Simulation summary

| Compound | Space group | Method | Remark | B/G ratio | Longitudinal sound velocity [km s⁻¹] | Shear wave velocity [km s⁻¹] | v_m [km s⁻¹] | Debye temperature θ_D [K] | Glass limit of κ_lat [W m⁻¹ K⁻¹] |
|---|---|---|---|---|---|---|---|---|---|
| Pd3Ag2Sn | Cmmm, no. 65 | r2SCAN | metallic, and in good metals electrons carry most of the heat | 3.03 | 4.22 | 2.02 | 2.27 | 265 | 0.71 |
| Pt5Al3 | Cmmm, no. 65 | r2SCAN | metallic, and in good metals electrons carry most of the heat | 2.77 | 4.69 | 2.31 | 2.60 | 317 | 0.87 |
| Co5Ir3 | C2/c, no. 15 | r2SCAN | metallic, and in good metals electrons carry most of the heat | 2.23 | 5.28 | 2.79 | 3.12 | 403 | 1.1 |
| (O2)PdF5 | P1, no. 1 | r2SCAN+rVV10 | - | 1.82 | 3.56 | 2.00 | 2.23 | 285 | 0.78 |
| Cr2SeS3 | P3m1, no. 156 | r2SCAN+rVV10 | - | 1.64 | 4.12 | 2.39 | 2.65 | 302 | 0.73 |
| Cu3Ti2Nb2O12 | C2/m, no. 12 | r2SCAN | - | 2.06 | 8.38 | 4.55 | 5.07 | 683 | 2.0 |
| BaNiRhAs2 | I-4m2, no. 119 | r2SCAN | metallic, and in good metals electrons carry most of the heat | 3.10 | 3.76 | 1.79 | 2.01 | 217 | 0.54 |
| YP5 | P2_1/m, no. 11 | r2SCAN | - | 1.52 | 6.32 | 3.74 | 4.15 | 451 | 1.0 |
| half-Heusler ThPtSn | - | r2SCAN | - | 2.55 | 3.93 | 1.99 | 2.23 | 224 | 0.50 |
| Bi2FeAlO6 | R3 | r2SCAN+U | - | 2.30 | 4.77 | 2.50 | 2.80 | 365 | 1.0 |
| Zr6PtBi2 | P-62m, no. 189 | r2SCAN | metallic, and in good metals electrons carry most of the heat | 1.99 | 4.55 | 2.50 | 2.79 | 293 | 0.66 |
| C22H10Br2F4 | P-1, no. 2 | r2SCAN+rVV10 | - | 2.23 | 3.07 | 1.62 | 1.82 | 242 | 0.71 |